DFT results

Calculations on YNbO4 (yttrium orthoniobate) (space group I4_1/amd) with a learned potential, quasi-harmonic to first order, on a structure that the potential relaxed and DFT didn't yield a linear thermal expansion coefficient αc at 300 K calculated with a machine learning interatomic potential of 11.1 ppm/°C.
With a learned potential, quasi-harmonic to first order, on a structure that the potential relaxed and DFT didn't, we obtain for Ba4Mo13O14N7 (space group P4/mmm) a linear thermal expansion coefficient αc at 300 K calculated with a machine learning interatomic potential of 7.0 ppm/°C.